PBEsol gives the band of the Si-O stretch of O bonded to Hf and Si (one mode per cell) at the reacting site after the step HfCl4 → HfCl3* + Cl* on siloxane-terminated α-quartz SiO₂(0001) (1.4 nm² surface cell) (remark: not checked against measurements; the product may have lower forms) an infrared intensity (per cell, field normal to the surface) of 200 km/mol.